First-principles data

- La3Hf (I4/mmm): DFT (r2SCAN) bulk modulus 36 GPa
- Sc₃Cu₃GeSi₂ (P-62m): DFT (r2SCAN) bulk modulus 117 GPa
- TiTaB₄ (P6/mmm): DFT (r2SCAN) bulk modulus 288 GPa
- YMnFeSi₂ (I-4m2): DFT (r2SCAN) bulk modulus 107 GPa
- CrPt₁₂Cu₃ (P4/mmm): DFT (r2SCAN) bulk modulus 243 GPa
- Sr₂P₄O₁₂·6H₂O (P-1): DFT (r2SCAN) bulk modulus 43 GPa
- LaNi₃AuGa (P2/m): DFT (r2SCAN) bulk modulus 132 GPa
- ZrTaN3 (Pnma): DFT (r2SCAN) bulk modulus 265 GPa
- BaAl₂As₂O₇ (R32): DFT (r2SCAN) bulk modulus 69 GPa
- Ba₃Zn₄Sn₄ (Immm): DFT (r2SCAN) bulk modulus 43 GPa
- CoNiCuAl (F-43m): DFT (r2SCAN) bulk modulus 164 GPa
- TaCuAl₂ (P4/mmm): DFT (r2SCAN) bulk modulus 155 GPa
- La₂PtSi₃ (P6/mmm): DFT (r2SCAN) bulk modulus 103 GPa
- γ-magnesium silver antimonide: r2SCAN+rVV10 bulk modulus 69 GPa
- BaSr₂Mg (I4/mmm): DFT (r2SCAN) bulk modulus 13 GPa
- Au₄Al (P2₁3): DFT (r2SCAN) bulk modulus 143 GPa